Computed values

MgPt2Al (P4/mmm), -0.5% uniaxial strain along [001] / HSE06 / DOS within ~0.2 eV of E$_{F}$: 0.219 states/eV per atom / mean carrier speed at the Fermi energy: 9.327 10⁵ m/s